tetragonal Ca8Mg2NiPt (P422, no. 89) by r2SCAN, for the best-conducting or the mean polarisation (remark: above a zero of ε1 at 4.62 eV that is too damped to count) => lowest plasmon energy (best-conducting or mean polarization) 9.56 eV